DFT results

Crystal & Case & Theory & Remark & Result \\
\hline
the gas-phase dissociation La(OEt)3⁺ → La(OEt)2 + OEt⁺ (rearranged) & - & ωB97M-V//ωB97X-D3(BJ) & not checked against measurements & dissociation energy at 0 K 2.84 eV \\
rock salt AlN with Be on 8.33% of the cation sites and Zr on 8.33% of the cation sites & stress-free, one quasi-random Al40Be4Zr4N48 cell & HSE06 on r2SCAN+rVV10 geometries & the same calculation in r2SCAN+rVV10 missed its lab check & energy relative to the wurtzite phase 263.3 meV per formula unit \\